r²SCAN gives a Ga atom (bonded to 4 O; 2.46 Å from the defect) at interstitial H (charge +1; as a hydroxyl; nearest metals Zn at 2.4 Å, Ga at 2.5 Å, Zn at 2.7 Å, Zn at 3.3 Å and Zn at 3.3 Å) in low-density amorphous structure of InGaZnO4 at 4.75 grams per cubic centimetre (remark: not checked against measurements; a learned potential made the glass; includes a lasting rearrangement of the glass; without the cell's charged background, about 0.2 eV higher per unit of positive charge; with the core hole its sign may differ) a Ga 1s XPS binding energy shift (initial-state approximation) referenced to the mean of all Ga sites in the defect-free film of -0.02 eV and an initial-state Ga 1s core-level binding energy shift relative to the same atom in the defect-free structure of 0.44 eV.
transition-state theory on optB88-vdW//r2SCAN+rVV10 gives the reaction O-H* + HfCp2Cl2 → O-Hf(C5H5)Cl2* + CpH (HfCp2Cl2 = dichlorobis(cyclopentadienyl)hafnium) at a full inhibitor layer of (dimethylamino)trimethylsilane (bound by SiMe3(NMe2) + H* → SiC3H9* + C2H7N; 2.8 per nm²), less one molecule per cell, on amorphous SiO2 with 4.1 OH per nm² (1.45 nm² cell, gas at 10 Pa) (remark: not checked against measurements; one patch of a glass that a learned potential made; the slab has a lower form; with estimated vibrations) a log10[k(250 °C)/s⁻¹] for the adsorbed precursor state reacting of -7.9.